gaseous Ni(thd)2, thd: 2,2,6,6-tetramethyl-3,5-heptanedionato by PBE0-D3(BJ) (remark: a ground state's spin is unsure) => energy of the triplet relative to the singlet 6.1 kJ/mol
gaseous WO2 by PBE0-D3(BJ)//ωB97X-D3(BJ) (remark: spin-contaminated) => energy of the triplet relative to the singlet 9.5 kJ/mol